Computed values

wurtzite AlN(0001) thin-film capacitor with its top and bottom Pt(111) electrodes shorted together, 8 cation planes thick, fcc Pt strained to fit the film, single domain, with 1/3 F added for each outermost cation at its top interface, polarized away from the top interface, at the interface that the polarization points away from by r2SCAN+rVV10 (remark: not checked against measurements; an interface reacted) → height of the film's outermost N atom relative to its last cation plane 2.14 Å